DFT results

formula  space group  system  method  remark  calculated energy band gap [eV]
Hg2AsF  No. 187  +1.5% (0001) biaxial strain, out-of-plane dimension fixed  PBE+D3(BJ)  -  0.0
YAl3N4  No. 6  -  GGA-PBE  -  2.2
GeSnO4  No. 115  -  B3LYP  -  2.7
SnZrO3  R3m  +0.5% biaxial strain in the (0001) plane  HSE06 hybrid DFT  -  3.7
AlB3N2As2  Pmm2  at 6 GPa  rev-vdW-DF2  -  0.3
SiGeO4  P1  at 2 GPa  GGA-PBE  -  4.4
La2Pt3Pd3  No. 115  (100) plane strained biaxially by +2%  DFT-LDA  -  0.0
WCo2Ni2Si7  No. 160  (0001) plane strained biaxially by +1%  DFT-LDA  -  0.0
tantalum(V) nitride (Ta3N5)  No. 44  -  DFT-LDA  -  1.3
InAlS3  No. 194  -0.5% uniaxial strain parallel to [11-20]  DFT-LDA  doubtful: the k-points may have missed a band edge, or a crossing of bands  1.1
TiSn3S8  No. 166  -1% uniaxial strain parallel to [1-100]  HSE06 hybrid DFT  -  1.4
TiMoN2  No. 164  (0001) plane strained biaxially by +1%  r2SCAN meta-GGA  -  0.0